Calculated properties

[LAK on r2SCAN geometries] C-substituted Si3Ge (P-4m2, 12.5% of the Ge sublattice, dopant concentration 1.5×10²¹ cm⁻³), periodically doped ordered alloy, neutral impurities, r2SCAN cell parameters from before doping, excluding SOC (remark: not checked against measurements): number of free carriers per dopant atom in the host bands = 0.00
[vdW-DF2] RuCp2 adsorbed on bare Ru(0001), coverage 0.99 per nm², reacted: split into RuC10H9 (on Ru) and H (on Ru), 2 Ru-C and 1 C-H bonds opened (remark: the same calculation in r2SCAN+rVV10 missed its lab check; other products may be lower): energy of reactive adsorption from the gas phase, negative for exothermic adsorption = -0.28 eV
[r2SCAN ΔSCF on r2SCAN+rVV10 geometries] bare Mo(110) surface, surface Mo atom (bonded to 10 Mo, and to O of the adsorbate; level with the adsorbate-free surface's top heavy atom; one of 2 alike) beside intact adsorbed acetone, surface coverage 0.89 nm⁻²: Mo 3d5/2 binding energy (referenced to the Fermi level, calibrated to one measured line) = 227.83 eV, ΔBE(Mo 3d5/2) vs. the substrate peak = -0.06 eV, initial-state contribution to the Mo 3d5/2 core-level shift relative to the substrate peak = 0.06 eV, screening component of the substrate-referenced molybdenum 3d5/2 binding-energy shift = -0.12 eV
[ωB97M-V/SMD//B3LYP-D4] the aqueous cleavage of the Si-Si bond of SiH-Si across the dimer of a nine-atom cage cut from Si(100) and capped with H (a cluster model of silicon) by OH⁻, 3 further explicit waters, etchant at 1 mol/L, associative path (remark: this method missed its lab check): Gibbs energy ΔG of the post-reactive complex relative to the reactants at infinite separation (25 °C) = -66.3 kJ mol⁻¹